## interstitial B at the coincidence interface of tetragonal MoSi2(110) with Ti-terminated TiN(111), one solute atom per 0.71 nm², matched at 4:9 surface cells, rotated by 0.1°, TiN strained by 0.9% and 0.6%
r²SCAN results
remark: not checked against measurements; an idealized interface, with no sites tried inside the TiN; the conductor would break within itself first
free-surface segregation energy from an interstitial site in bulk MoSi2 (negative if bound), solute on the MoSi2 fracture surface: -1.52 eV